First-principles data

amorphous InGaZnO₄, O vacancy holding one H (charge 0; with one electron trapped on metals) by LAK on r2SCAN geometries (remark: not checked against measurements; a learned potential made the glass; such forms are almost never the stable ones; most sites may ionize in a larger cell; some sites aren't minima in HSE06; some sites ionize in HSE06) => σ of the entire EPR pattern (In, Ga and H hfs), avg. of 16 sites 407.8 mT, minimum standard deviation of the full EPR spectrum due to In, Ga and H hyperfine coupling among 16 sites 37.0 mT, largest overall EPR linewidth (standard deviation) from In, Ga and H hyperfine interactions across 16 sites 824.8 mT, site-to-site scatter (1σ, 16 sites) in the standard deviation of the entire EPR pattern arising from In, Ga and H hyperfine interactions 272.3 mT